Computed values

1. amorphous In-Ga-Zn oxide (In:Ga:Zn = 10:1:1), O atom (bonded to 3 In at 2.05 to 2.08 Å), defect-free, quenched sample 4: HSE06 on r2SCAN geometries (remark: such values missed their lab check; a learned potential made the glass) ¹⁷O quadrupole coupling C_Q (eQV_zz/h) 5.31 MHz
2. amorphous Ga-Zn-O with Ga:Zn = 1:5, O atom (bonded to 4 Zn at 1.94 to 2.21 Å), defect-free, quenched sample 2: r2SCAN with semicore states (remark: such values missed their lab check; a learned potential made the glass) ¹⁷O quadrupole coupling C_Q (eQV_zz/h) 2.49 MHz